Simulation summary

NiZnTi2O6 (R3, no. 146), uniaxial [1-100] strain of -3% | GGA-PBEsol | mean transverse strain 1.074 %
ordered ZrSe0.5Te1.5 (P3m1, no. 156), uniaxial [1-100] strain of +2.4% | rVV10 | mean transverse strain -0.685 %